Calculations on Na2CdSe2 [P3m1, No. 156] with HSE06 hybrid DFT yield a theoretical band gap of 1.49 eV. Calculations on CdPSe3 [R-3, No. 148] with DD-r²SCANH yield a theoretical band gap of 2.48 eV. Experiment gives CdPSe3 (R-3) a band gap of 2.28 eV (rhombohedral). With HSE06 hybrid DFT, we obtain for WVMoCr [P4mm] a theoretical band gap of 0.00 eV. With HSE06 hybrid DFT, we obtain for Na2MgSbH [P4/mmm, No. 123] a theoretical band gap of 0.00 eV. Calculations on Ba3Ti2S7 [I4/mmm, No. 139] (0.5 GPa) with HISS (remark: doubtful) yield a theoretical band gap of 0.94 eV. With MS-B86bl, we obtain for RhPt2NiAl4 [Cmmm, No. 65] a theoretical band gap of 0.00 eV. With HSE06 hybrid DFT, we obtain for ordered Mg0.25Hg0.75S0.25Se0.5Te0.25 [Cm, No. 8] (-2.4% (100) biaxial strain) a theoretical band gap of 0.87 eV. Calculations on SiO2 [P6_322, No. 182] (shear strain of +1.12% between the [11-20] and [1-100] directions) with GW (G0W0@HSE06) yield a theoretical band gap of 9.24 eV. In the lab, unstrained SiO2 (amorphous, fused silica) shows a band gap of 9.0 eV (298 K).